{"compound": "ScY", "space_group": "P-3m1, #164", "method": "DFT-r2SCAN", "magnetisation μ_0M [T]": 0.27, "spin polarization of the density of states at the Fermi level [%]": 1}
{"compound": "Sc2AsS", "space_group": "P6_3/mmc, #194", "method": "DFT-r2SCAN", "volume per atom [A^3/atom]": 19.4}
{"compound": "HfTiAuIn", "space_group": "P4mm", "method": "DFT-r2SCAN", "In 5s electron count per atom (filled states)": 1.1, "barycentre of the filled part of the In 5s band referenced to the Fermi energy [eV]": -6.30, "In 5p electron count per atom (filled states)": 2.4, "barycentre of the filled part of the In 5p band referenced to the Fermi energy [eV]": -3.16}
{"compound": "Ni2MnSi", "space_group": "Fm-3m", "method": "DFT-r2SCAN", "imaginary part of the interband dielectric function at 3 eV": 9.2, "imaginary part of the interband dielectric function at 5 eV": 8.8}
{"compound": "MnBa2O3", "space_group": "C2/c, #15", "method": "r2SCAN+U", "average Ba Bader charge [e]": 1.49, "average Mn Bader charge [e]": 1.34, "average O Bader charge [e]": -1.44}
{"compound": "PtRh6Fe", "space_group": "P4/mmm, #123", "method": "DFT-r2SCAN", "formation energy [eV per atom]": -0.05}
{"compound": "ScZr2SnC", "space_group": "P4/mmm", "method": "DFT-r2SCAN", "absorption cross section per unit volume of a small sphere in water from 400 to 700 nm [μm²/μm³]": 12, "absorption cross section per unit volume of a small sphere in water from 700 to 1350 nm [μm²/μm³]": 5.2}
{"compound": "Ca4NH5", "space_group": "Immm", "method": "DFT-r2SCAN", "N 2p electron count per atom (filled states)": 4.9, "mean energy of the filled nitrogen 2p states measured from the valence band edge [eV]": -0.30, "H 1s electron count per atom (filled states)": 1.6, "mean energy of the filled hydrogen 1s states measured from the valence band edge [eV]": -2.41}
{"compound": "GaRh5Y5", "space_group": "Cmcm, #63", "method": "DFT-r2SCAN", "closest Rh–Ga contact distance [Å]": 2.49, "Rh–Rh nearest-neighbor distance [Å]": 2.68, "closest Y–Rh contact distance [Å]": 2.81}
{"compound": "SnRaK2Po4", "space_group": "I-42m, #121", "system": "119Sn nuclear gamma resonance (NGR) spectrum", "method": "r2SCAN+rVV10", "isomeric shift of Sn referred to CaSnO3 or SnO2 [mm/s]": 1.95, "electric quadrupole splitting at the tin nucleus [mm/s]": -0.04, "V_zz(Sn) [×10²¹ V/m²]": 0.47, "EFG asymmetry (Sn)": 0.00}
{"compound": "InRhBr6", "space_group": "C2", "method": "r2SCAN+rVV10", "density of states effective mass of holes [m₀]": 5.1, "effective density of states in the valence band at 300 K [cm⁻³]": 2.9e+20, "energy separation between the two highest valence bands [eV]": 0.14}
{"compound": "YSc2MgC", "space_group": "P4/mmm", "method": "DFT-r2SCAN", "formation energy [eV per atom]": -0.36}